Computed values

At the HISS level, Ga7As6P (space group I-4m2) shows a calculated smallest direct gap of 1.918 eV.
At the HSE06 hybrid DFT level, Na2LaO6I (space group #148) (+2% (11-20) biaxial strain, out-of-plane dimension fixed) shows a calculated band gap of 4.17 eV.
According to LDA+U, MgCdTe2 (space group Pmc21) has a static dielectric constant of 9.3.
At the r2SCAN+D3(BJ)-ATM level, ordered AlTe0.5S0.5 (space group #12) shows a mean electronic relative permittivity of 6.064 and a long-wavelength refractive index (mean over directions) of 2.462.
According to PET-OMat-S (machine-learned potential), TlNiF6 (space group #148) has an elastic constant C44 of 38.74 GPa, a Poisson's ratio (Hill average) of 0.195, a longitudinal speed of sound in a polycrystal of 3.371 km/s, a transverse speed of sound in a polycrystal of 2.074 km/s and an elastic Debye temperature of 281.6 K.
At the rigid-ion Morse (force field) level, ZrSnO4 (space group Cmmm) shows a volume of 12.4 Å³ per atom.
At the AM05 level, Zn2CdAl3Bi3Te3 (space group Cm) (remark: doubtful: it includes the strain energy of another functional's geometry) shows an energy of mixing from CdAlBiTe and ZnAlBiTe in the R3m structure of -0.952 meV/atom.
According to r2SCAN meta-GGA, Cu5Ge (space group #65) has a density of 8.977 g/cm³, a mean distance to the nearest neighbour of 2.538 Å, a lattice constant a of 3.671 Å, a lattice constant b of 10.72 Å, a lattice constant c of 3.669 Å and a mean distance from the Ge site to its 12 nearest neighbours of 2.580 Å.
According to r2SCAN meta-GGA, Cd5ZnSSe5 (space group #146) ((0001) in-plane biaxial strain of +0.5%) has a lowest optical phonon at the zone centre (negative if imaginary) of 37.43 cm⁻¹.
At the DFT-LDA level, Mg2Zn4Se3S2Te (space group #1) shows a volume of 22.4 Å³ per atom.
According to r2SCAN meta-GGA, Cu2Te2Se (space group C2/m) (on the lattice of Ag2Te2Se) (remark: without LO-TO splitting) has a highest zone-center phonon of 110 cm⁻¹.
At the HSEsol level, Hg2Zn2Se3Te (space group Cm) shows an electron effective mass of 0.06 electron masses.